Calculated properties

Sr2Na5As3 (I4/mmm, no. 139)
functional: MACE-MPA-0 (machine-learned potential)
energy of formation: -0.60 eV/atom

SnIn2Cd3O8 (Cm, no. 8)
functional: WC
remark: doubtful: it includes the strain energy of another functional's geometry
energy of formation: -1.34 eV/atom

ReTiS4 (P-6m2, no. 187)
functional: DFT-LDA
remark: doubtful: it includes the strain energy of another functional's geometry
energy of formation: -1.08 eV/atom

VBiMg2N4 (I-4m2, no. 119)
functional: PET-OMat-S (machine-learned potential)
energy of formation: -0.23 eV/atom

NbZrSi2 (Pmmm, no. 47)
functional: RPBE
energy of formation: -0.41 eV/atom

Al9CdMnMo (P-6m2, no. 187)
functional: PET-OMat-S (machine-learned potential)
energy of formation: -0.04 eV/atom

Pb4S2SeTe (Pmm2)
functional: DFT-LDA
remark: doubtful: it includes the strain energy of another functional's geometry
energy of formation: -0.42 eV/atom

GaBiO3 (Pm-3m, no. 221)
functional: SevenNet-l3i5 (machine-learned potential)
energy of formation: -1.31 eV/atom

TiWN2 (Pmm2)
functional: rSCAN
energy of formation: -1.23 eV/atom

Ag2CaO2 (I41/amd, no. 141)
functional: r2SCAN meta-GGA
energy of formation: -1.27 eV/atom

Sn2SbIn (Fm-3m, no. 225)
functional: PET-OMAD-S (machine-learned potential)
energy of formation: 0.03 eV/atom

AlFeLu2O6 (I4/m, no. 87)
functional: TPSS
remark: not the ground state; doubtful: it includes the strain energy of another functional's geometry
energy of formation: -2.81 eV/atom